Calculated properties

## Si4CGe3 (#38), bismuth substitutional on silicon (next to 2 C), site fraction 1/16
MACE-MPA-0 (machine-learned potential) results
energy of substitution: 0.2 eV

## CrB-type CaSi(001) surface (#63), 9.7 Å slab
GGA-PBE results
electron work function: 3.4 eV